Calculated properties

A surface Ti atom (bonded to 8 Si, and to N of the adsorbate; 0.2 Å above the adsorbate-free surface's top heavy atom; one of 2 alike) beside intact adsorbed Hf(NEtMe)4 on bare C54-TiSi2(001) (coverage 0.64 per nm²) was studied in RPBE ΔSCF on r²SCAN+rVV10 geometries (remark: its lab check passed, but had no case like this; the thin slab distorts; the surface is metastable, as it has a lower form), where its ΔEB(Ti 2p3/2) relative to the substrate line equals 0.77 eV. An O atom (neighbours Ga at 2.09 Å (which has 5 O), In at 2.15 Å (5 O), In at 2.18 Å (6 O), In at 2.23 Å (6 O); 2.95 Å from the defect) at interstitial H (charge -1; as H on metal; nearest metals In at 1.9 Å, In at 2.0 Å, Ga at 3.2 Å, Ga at 3.2 Å and In at 3.5 Å) in amorphous In-Ga oxide (In:Ga = 1:2) was studied in r2SCAN meta-GGA (remark: not checked against measurements; a learned potential made the glass; usually not the lowest form at this charge; includes a lasting rearrangement of the glass; without the cell's charged background, about 0.2 eV higher per unit of positive charge; with the core hole its sign may differ), where its initial-state chemical shift of the O 1s binding energy from its mean in the defect-free film equals 0.37 eV and its defect-induced initial-state shift in the O 1s binding energy of the same atom equals 0.37 eV. A Ge_Mg center in cubic MgZn7Se8 (F-43m, no. 216) (atomically ordered alloy) was studied in r²SCAN with HSE06 band edges (remark: the host's gap may be too narrow), where its (+/2+) level relative to the valence band maximum equals 1.16 eV, its (+/2+) level's depth below the conduction band minimum equals 1.34 eV, its (0/+) level relative to the valence band maximum equals 1.49 eV and its (0/+) level's depth below the conduction band minimum equals 1.01 eV. Al migration by the vacancy mechanism in TaN (P-62m) (on Ta's site, paired with a vacancy of Ta) was studied in optB86b-vdW on r²SCAN geometries (remark: not checked against measurements; may not be converged with the cell's size), where its vacancy–solute binding energy, positive for attraction equals -0.36 eV. The S_As–V_Ga complex in CuAu-type InGaAs2 (In and Ga in alternate (001) planes (the real alloy is mostly random), charge -2, Cs symmetry, atom: the defect's S, with 1 Ga and 2 In as neighbours) was studied in r2SCAN meta-GGA, where its Einstein frequency along the stiffest axis (all other atoms fixed) equals 269 cm-1, its Einstein wavenumber along the intermediate principal axis (all other atoms fixed) equals 266 cm-1 and its Einstein-oscillator wavenumber ν̃_E for one atom vibrating along its axis of smallest force constant in an otherwise rigid lattice equals 164 cm-1. Within RPBE//r²SCAN+rVV10, the reaction Sn(SCH3)3* + F* + CH3SH(g) → Sn(SCH3)4* + HF(g) at a top Sn atom (originally bonded to 6 F) on (001) SnF4 (1.65 nm² supercell) (remark: not checked against measurements; a state may be metastable) is found to have an energy of reaction for ligand uptake of -0.33 eV. Within binary-encounter-Bethe (BEB) theory on G0W0 levels//ωB97X-D3(BJ), gaseous IrO2 (name: iridium dioxide) (remark: not checked against measurements) is found to have a Maxwell-averaged electron ionisation rate coefficient ⟨σv⟩ at Te = 2 eV of 1.3e-16 m³/s, a Maxwell-averaged electron ionisation rate coefficient ⟨σv⟩ at Te = 3 eV of 1.3e-15 m³/s, a Maxwell-averaged electron ionisation rate coefficient ⟨σv⟩ at Te = 5 eV of 9.6e-15 m³/s and a Maxwell-averaged electron ionisation rate coefficient ⟨σv⟩ at Te = 10 eV of 5.4e-14 m³/s. The Si_Hf–Si_Hf complex in baddeleyite-type hafnium oxide (minimum-energy configuration at every charge state) was studied in HSE06 hybrid DFT (remark: the supercell may bias an open shell's anisotropy; not checked against measurements), where its variation in defect formation energy with Fermi level at the top of the valence band, charge state +1, isotropic volume change of -1.5% equals -51 meV, its variation in defect formation energy with Fermi level at the top of the valence band, charge state +1, isotropic volume change of +1.5% equals 4 meV, its E_form(ε_biax = +2%) − E_form(ε_biax = 0), (001) plane, q = +1, EF = EV equals 24 meV, its formation energy change ΔE_form at the VBM for defect charge +1 (uniaxial stress ∥ [100], -1% strain) equals -5 meV and its formation energy change ΔE_form at the VBM for defect charge +1 (uniaxial stress ∥ [100], +1% strain) equals -17 meV. Within RPBE + defect scattering theory, O at a vacancy of Si near Si on Ti's site in hexagonal pentatitanium trisilicide (P63/mcm, no. 193) (one Ti(4d) atom replaced) (remark: not checked against measurements; only the initial slope, as a whole at.% may add far less; probably only metastable against splitting into two defects) is found to have an orientationally averaged specific residual resistivity (dilute limit) of 122 μΩ cm per at.%. Within r²SCAN+rVV10, the band of the C-H stretch of CH2 bonded to C and Ir (the lower in wavenumber of 2 such; one mode per cell) at the reacting site after the step ZnEt* → Zn* + Et* (earlier: ZnEt2 dissociates at its bond to Et) on clean Ir(111) (1.0 nm² surface cell) (remark: the product may have lower forms) is found to have a mean bond length ⟨r⟩ of the stretching bonds of 1.100 Å. Within HSE06 ΔSCF on r²SCAN geometries, an In atom (neighbours O at 2.11, 2.14, 2.18 and 2.27 Å; H at 1.76 Å; nearest metal Zn at 2.91 Å; 1.76 Å from the defect) at an O vacancy holding two H (charge 0; as two H on metals; the missing O was bonded to 2 In and 2 Zn; nearest metals In at 2.0 Å, Zn at 2.0 Å, Zn at 2.2 Å, In at 2.7 Å and Ga at 3.3 Å) in non-crystalline InGaZnO4 formed by cooling at 3 kelvin per picosecond (remark: not checked against measurements; a learned potential made the glass) is found to have an In 3d chemical shift in binding energy, referenced to the average of all In sites in the defect-free film of -0.10 eV. Within transition-state theory on RPBE//r²SCAN+rVV10, the reaction Ge2H6(g) + H* → GeH3* + GeH4(g) (exchange with a surface group; the molecule's Ge atom gives one of its own H atoms to the leaving group, and takes the surface's) at a surface Sn atom next to Ge on H-covered Ge(001)-2×1 (2.56 nm² cell) (remark: not checked against measurements; a lower path may exist) is found to have a log10 of the gas-surface reaction rate in s⁻¹ per free site at a reactant gas pressure of 1 Torr and 300 °C of -11.1, a log10 of the gas-surface reaction rate in s⁻¹ per free site at a reactant gas pressure of 1 Torr and 400 °C of -9.0 and a log10 of the gas-surface reaction rate in s⁻¹ per free site at a reactant gas pressure of 1 Torr and 500 °C of -7.4. Within r²SCAN+rVV10, the etch step *GaBr + HBr(g) → *GaBr-Br + H (on 1 N), where Br is shared with Ga (HBr splitting its H-Br bond; once the site has reacted with 1 HBr) on clean GaN(10-10) surface (cell area 0.99 nm²) (remark: the molecule first splits at other atoms; the saddle may be that of another motion) is found to have a zero-point correction to the activation barrier (from an intermediate) of -0.01 eV and a zero-point vibrational energy (ZPVE) contribution to the transition state energy relative to isolated reactants of 0.03 eV. Within r2SCAN meta-GGA, an O atom (bonded to 4 Zn; 2.57 Å from the defect) at an O vacancy holding two H (charge +2; as one H on metal and a hydroxyl; the missing O was bonded to 4 Zn; nearest metals Zn at 1.9 Å, Zn at 1.9 Å, Zn at 2.3 Å, Zn at 2.9 Å and Zn at 3.1 Å) in amorphous Ga-Zn oxide (Ga:Zn = 1:5) (remark: such values missed their lab check; a learned potential made the glass) is found to have a C_Q(¹⁷O) of 2.86 MHz and a quadrupolar asymmetry parameter ηQ of 0.78. Within HSE06 hybrid DFT, the C_O–Mg_Zr complex in baddeleyite (zirconia) (charge -1, spin 1/2, on the O site with 3 Zr at a mean 2.09 Å, about C1 symmetry, nucleus: O with 3 Zr at 2.04 to 2.13 Å, 2.81 Å from the atom with the most spin) (remark: this charge is never the stable one; the sign means little, as η is near 1) is found to have a ¹⁷O quadrupole coupling constant of 0.88 MHz and an electric field gradient asymmetry parameter of 0.92. AlH(CH3)2(g) + (CH3)3CNH2(g) → AlH((CH3)3CNH)(CH3)(g) + CH4(g) was studied in PW6B95-D3(BJ)//ωB97X-D3(BJ), where its enthalpy of reaction at 298 K equals -102.5 kJ mol⁻¹.